Simulation summary

formula  space group  method  mean plasma frequency [eV]
tetragonal Nb4NiGe  P4/mcc  r2SCAN, from the Fermi surface  2.51